Calculated properties

C15 TiCr₂
functional: r²SCAN
imaginary part of the interband dielectric function at 3 eV: 20
imaginary part of the interband dielectric function at 5 eV: 9.2

Hf₃ZnAl₂ (space group No. 123)
functional: r²SCAN
imaginary part of the interband dielectric function at 3 eV: 15
imaginary part of the interband dielectric function at 5 eV: 9.4

MgAgIn₁₄ (space group No. 123)
functional: r²SCAN
CIE L*: 96
a*: 0.00
b* (CIELAB color): 0.00
CIE 1976 a,b chroma: 0.00

Ca₃YS₄ (space group No. 47)
functional: r²SCAN
absorption cross section per particle volume (C_abs/V) for a small sphere immersed in water, 400 to 700 nm: 2.7 μm²/μm³
absorption cross section per particle volume (C_abs/V) for a small sphere immersed in water, 700 to 1350 nm: 29 μm²/μm³

HfRuP (space group No. 62)
functional: r²SCAN
reflectivity (450 nm): 50 %
reflectivity (550 nm): 51 %
reflectivity (633 nm): 52 %
reflectivity (650 nm): 52 %

K2LiInBi2 (space group Ibam)
functional: r²SCAN+rVV10
electron effective mass mn* (density of states): 0.66 m0
effective density of states at the conduction band edge at 300 K: 1.3e+19 cm⁻³
energy separation to the next conduction band: 0.83 eV
effective hole mass: 0.53 m0
density of states effective mass of holes: 1.2 m0
Nv at 300 K: 3.3e+19 cm⁻³

Y₃RhAl₃Sn₂ (space group No. 189)
functional: r²SCAN
average Y Bader charge: 1.58 e
average Rh Bader charge: -3.15 e
average Al Bader charge: 0.84 e
average Sn Bader charge: -2.05 e

C₂₂H₂₄Cl₂N₂O₄ (space group No. 2)
functional: r²SCAN+rVV10 shifted to the HSE06 gap
theoretical optical absorption onset relative to Eg: 0.74 eV
lowest photon energy with direct absorption coefficient α_dir ≥ 10 μm⁻¹: 3.48 eV
direct absorption coefficient at 589 nm: 0.00 per μm
ideal solar conversion efficiency of a 0.5 micron thick PV cell without phonon-assisted absorption: 1.9 %

YSn₃ (space group No. 38)
functional: r²SCAN
Y-4d N(EF) per eV per Y atom: 0.56
Sn-5s N(EF) per eV per Sn atom: 0.046
Sn-5p N(EF) per eV per Sn atom: 0.34

Ca₆Pb₂NH (space group No. 225)
functional: r²SCAN shifted to the HSE06 gap
direct absorption coefficient at 589 nm: 34 per μm
ideal solar conversion efficiency of a 0.5 micron thick PV cell without phonon-assisted absorption: 31.7 %

LaPt6Ga4 (space group P-6m2)
functional: r²SCAN
theoretical band-gap energy: 0.00 eV

Ti₂MnIn (space group No. 123)
functional: r²SCAN
distance between the nearest titanium and manganese atoms: 2.64 Å
distance between the nearest titanium and indium atoms: 2.96 Å

Rh₉Ir₂Cu (space group No. 123), Mössbauer signal from 193Ir nuclei
functional: r²SCAN
isomer shift (IS) at the Ir site relative to Ir metal: 0.73 mm/s

V2GaSn2 (space group Cmce)
functional: r²SCAN
electron occupation of the 5s subshell per tin atom: 1.4
centre of gravity of the occupied Sn 5s states with respect to the Fermi energy: -7.59 eV
electron occupation of the 5p subshell per tin atom: 2.7
centre of gravity of the occupied Sn 5p states with respect to the Fermi energy: -3.52 eV

Tl₃ScS₃ (space group No. 11)
functional: r²SCAN+rVV10
average Bader volume of Tl: 31.1 Å3
average Bader volume of Sc: 10.2 Å3
average Bader volume of S: 26.4 Å3

Rb₃Ag₂CdCl₉ (space group No. 164)
functional: r²SCAN+rVV10
wavelength of the reflectance dip: 460 nm
R_min at the reflectivity dip: 1 %

RbCuCrTe2S (space group P21/m)
functional: r²SCAN+rVV10
DOS at the Fermi level: 0.34 per eV per atom

Cr4Mn2Zn3N3 (space group C2/c)
functional: r²SCAN
total magnetic moment per atom: 0.00 Bohr magnetons per atom

SrAg5Ge2 (space group Immm)
functional: r²SCAN
imaginary part of the interband dielectric function at 0.5 eV: 38
imaginary part of the interband dielectric function at 0.75 eV: 26
imaginary part of the interband dielectric function at 1 eV: 25
imaginary part of the interband dielectric function at 1.25 eV: 24
imaginary part of the interband dielectric function at 1.5 eV: 16
imaginary part of the interband dielectric function at 2 eV: 12

MgNi₂IrO₆ (space group No. 146)
functional: r²SCAN+U
conduction-band effective mass: 1.30 m0

Rh₃Zn₂Al (space group No. 65)
functional: r²SCAN
average volume per atom: 13.2 A^3/atom

BaSrSn (space group No. 62)
functional: r²SCAN
m*h,a: 0.22 m0
b-axis hole mass mh,b: 0.78 m0
effective mass of holes in the c direction: 1.1 m0

Mg₃ZnSe₄ (space group No. 215)
functional: r²SCAN+rVV10
electron occupation of the 3d subshell per zinc atom: 10
Zn 3d-band center vs. VBM (occupied states): -5.75 eV
electron occupation of the 4p subshell per selenium atom: 5.4
Se 4p-band center vs. VBM (occupied states): -1.57 eV

Pd3Pt3In2 (space group Pmmm)
functional: r²SCAN
CIE L*: 84
a*: 0.00
b* (CIELAB color): 4
CIE 1976 a,b chroma: 4